{"compound": "HfMoSb4", "space_group": "Cm", "system": "Sn substituting for Sb (next to 3 Hf and 2 Mo), 1 in 32", "method": "r2SCAN+SOC", "remark": "doubtful: it includes the strain energy of another functional's geometry", "substitution energy E_sub [eV]": 0.58}
{"compound": "L21 CrCo2Ga", "system": "point defect Zn_Ga, 1-in-8 replacement", "method": "GGA-PBEsol", "substitution energy E_sub [eV]": 0.81}
{"compound": "Sr4PbS5", "space_group": "No. 139", "system": "point defect Sb_S (next to 6 Sr), 1-in-25 replacement", "method": "LDA", "remark": "doubtful: it includes the strain energy of another functional's geometry", "substitution energy E_sub [eV]": 4.48}
{"compound": "chalcopyrite cadmium tin arsenide", "system": "point defect Pb_Sn, 1-in-8 replacement", "method": "PET-OMat-S (machine-learned potential)", "substitution energy E_sub [eV]": 0.61}
{"compound": "W3O8", "space_group": "P2/c", "system": "Ta substituting for W (site 1 of 2), 1 in 12", "method": "r²SCAN", "substitution energy E_sub [eV]": -3.10}
{"compound": "Mg2SiO4", "space_group": "P-3m1", "system": "Ta substituting for Mg (site 1 of 2), 1 in 8", "method": "HSE", "substitution energy E_sub [eV]": 4.69}
{"compound": "Co2Al5", "space_group": "No. 194", "system": "point defect Ga_Al (next to 10 Al and 3 Co), 1-in-20 replacement", "method": "r²SCAN", "substitution energy E_sub [eV]": 0.30}
{"compound": "H2CuSeO5", "space_group": "No. 2", "system": "point defect F_O (site 5 of 5), 1-in-20 replacement", "method": "GGA-PBEsol", "substitution energy E_sub [eV]": -0.69}
{"compound": "Cu2CrS4", "system": "point defect Au_Cu in a sheet, 1-in-8 replacement", "method": "PET-OMat-S (machine-learned potential)", "substitution energy E_sub [eV]": 0.86}
{"compound": "VPt3", "space_group": "Pm-3m", "system": "Nb substituting for V, 1 in 8", "method": "PET-OMat-S (machine-learned potential)", "substitution energy E_sub [eV]": -0.51}
{"compound": "YPt2B", "space_group": "P3212", "system": "Ni substituting for Pt, 1 in 18", "method": "AM05", "remark": "doubtful: it includes the strain energy of another functional's geometry", "substitution energy E_sub [eV]": 1.00}
{"compound": "Nb3In", "space_group": "No. 223", "system": "point defect Mn_Nb, 1-in-24 replacement", "method": "GGA-PBEsol", "substitution energy E_sub [eV]": 0.48}
{"compound": "ordered CdSe0.125Te0.875", "space_group": "No. 156", "system": "point defect P_Te (site 1 of 7), 1-in-21 replacement", "method": "LDA", "remark": "doubtful: it includes the strain energy of another functional's geometry", "substitution energy E_sub [eV]": 1.49}
{"compound": "stannite copper zinc germanium sulfide", "space_group": "No. 121", "system": "point defect W_Cu, 1-in-8 replacement", "method": "r²SCAN", "remark": "doubtful: a missing or small moment may come from starting with too little spin, or none", "substitution energy E_sub [eV]": 3.54}
{"compound": "ordered Sn0.4Si0.6", "space_group": "No. 8", "system": "point defect Sb_Sn (site 1 of 4), 1-in-12 replacement", "method": "r2SCAN+SOC", "remark": "doubtful: it includes the strain energy of another functional's geometry", "substitution energy E_sub [eV]": 0.71}
{"compound": "CaSn2Br6", "space_group": "No. 12", "system": "point defect Ga_Sn, 1-in-6 replacement", "method": "vdW-DF3-opt2", "remark": "doubtful: it includes the strain energy of another functional's geometry", "substitution energy E_sub [eV]": 0.89}
{"compound": "barium metatantalate (BaTa2O6)", "space_group": "No. 12", "system": "point defect W_Ta, 1-in-12 replacement", "method": "r²SCAN", "substitution energy E_sub [eV]": 3.78}
{"compound": "TaPt", "space_group": "No. 129", "system": "point defect Pd_Pt, 1-in-16 replacement", "method": "HSE", "remark": "doubtful: it includes the strain energy of another functional's geometry", "substitution energy E_sub [eV]": 0.48}
{"compound": "GaAl7As4Sb4", "space_group": "R3m", "system": "S substituting for Sb (site 2 of 4), 1 in 12", "method": "GGA-PBEsol", "substitution energy E_sub [eV]": -0.22}
{"compound": "delafossite silver indium oxide", "system": "vanadium substitutional on indium, 1-in-7 replacement", "method": "r2SCAN+D3(BJ)-ATM", "substitution energy E_sub [eV]": -1.71}
{"compound": "rock-salt lead telluride", "space_group": "No. 225", "system": "vanadium substitutional on lead, 1-in-16 replacement", "method": "GGA-PBEsol", "substitution energy E_sub [eV]": 1.50}
{"compound": "CaLaPt4", "space_group": "No. 216", "system": "point defect Ni_Pt, 1-in-16 replacement", "method": "r2SCAN+rVV10", "substitution energy E_sub [eV]": 1.01}
{"compound": "chalcopyrite silver aluminum sulfide", "system": "point defect Ta_Ag, 1-in-10 replacement", "method": "r²SCAN", "substitution energy E_sub [eV]": 3.41}
{"compound": "orthorhombic antimony trisulfide", "system": "point defect Zn_Sb (5-fold site), 1-in-16 replacement", "method": "HSE06+D3(BJ)", "remark": "doubtful: it includes the strain energy of another functional's geometry", "substitution energy E_sub [eV]": 0.52}